Calculated properties

formula	symmetry	system	theory	remark	surface energy [J/m2]	experiment
Ta<sub>2</sub>VC<sub>3</sub>	I4/mmm	(110) surface, thickness t = 4.4 Å	PET-MAD-S 1.6 (machine-learned potential)	-	1.8	-
wurtzite BN	-	(11-20) surface, thickness t = 10.2 Å	SCAN	doubtful: it includes the strain energy of another functional's geometry	2.4	-
t-ZrO<sub>2</sub>	-	(100) surface, thickness t = 9.0 Å	PBE+D2	doubtful: it includes the strain energy of another functional's geometry	1.7	ZrO2 (tetragonal, P42/nmc): mean surface energy 0.9 J/m² (powder, nanostructure, surface enthalpy, nanocrystalline, area from XRD crystallite size, oxide melt solution calorimetry)
Na3N	P6/mmm	(11-20) surface, 4.4 Å film	SevenNet-l3i5 (machine-learned potential)	-	0.1	-
MgHfN<sub>2</sub>	I-42d	(110) surface, thickness t = 8.6 Å	PET-OMAD-S (machine-learned potential)	-	1.8	-
BaPbH<sub>6</sub>	R-3m	(11-20) surface, thickness t = 10.9 Å	DFT-PBEsol	-	0.3	-
WIrO4	Cmmm	(100) surface, 13.2 Å film	BLYP	doubtful: it includes the strain energy of another functional's geometry	1.4	-
Fe<sub>3</sub>Al<sub>2</sub>Si<sub>3</sub>	P-1	(100) surface, thickness t = 8.4 Å	BLYP	doubtful: it includes the strain energy of another functional's geometry	1.8	-
MoSi2-type Ti<sub>2</sub>Pd	-	(110) surface, thickness t = 4.4 Å	DFT-PBE	-	1.8	-
InAl<sub>2</sub>As<sub>3</sub>	P3m1	(11-20) surface, thickness t = 8.2 Å	DFT-PBE	doubtful: it includes the strain energy of another functional's geometry	0.6	-
RuNi	R-3m	(10-10) surface, thickness t = 6.0 Å	DFT-r2SCAN	doubtful: it includes the strain energy of another functional's geometry	2.7	-
corundum (Al<sub>2</sub>O<sub>3</sub>)	-	(0001) surface, thickness t = 8.8 Å	DFT-PBE	-	1.5	Al2O3 (R-3c): mean surface energy 1 J/m² (from equilibrium with liquid nickel, sessile drop)